First-principles data

## MoB (I41/amd), (105) surface
r2SCAN results
surface energy: 3.09 J/m²

## AgCuAuTaTe4 (P-42m), (101) surface
r2SCAN+rVV10 results
remark: may be polar
surface energy: 0.63 J/m²

## W3NiGa2C (Fd-3m), (111) surface, no spin
r2SCAN results
surface energy: 2.19 J/m²

## Bi$_{2}$Cu$_{4}$ThO$_{4}$S$_{4}$ (I4/mmm, tetragonal), (0 0 1) surface plane
r2SCAN+rVV10 results
surface energy: 0.23 J/m²

## Sr$_{4}$GeP$_{4}$ (P$\bar{4}$3n, cubic), (1 0 0) surface plane
r2SCAN results
remark: may be polar
surface energy: 0.60 J/m²

## TiSnO$_{3}$ (P6$_{3}$22, hexagonal), (0001) surface plane
r2SCAN+rVV10 results
surface energy: 0.13 J/m²

## LaNiSi (P2$_{1}$3, cubic), (1 1 0) surface plane, ISPIN = 1
r2SCAN results
surface energy: 1.23 J/m²

## La$_{3}$WO$_{6}$Cl$_{3}$ (P6$_{3}$/m, hexagonal), (21$\bar{3}$0) surface plane
r2SCAN results
surface energy: 0.60 J/m²

## Mg$_{2}$MnN$_{2}$ (C2/m, monoclinic), (0 0 1) surface plane
r2SCAN+rVV10 results
surface energy: 1.11 J/m²

## Bi$_{4}$As$_{3}$Se (Pm, monoclinic), (2 0 $\bar{1}$) surface plane
RPBE results
surface energy: 0.12 J/m²

## Ba$_{4}$Hf$_{2}$TaO$_{10}$ (I4/mmm, tetragonal), (0 0 1) surface plane
r2SCAN results
surface energy: 0.50 J/m²

## CsSnTe2 (P4/nmm), (201) surface
r2SCAN+rVV10 results
remark: perhaps lowered by a distortion
surface energy: 0.18 J/m²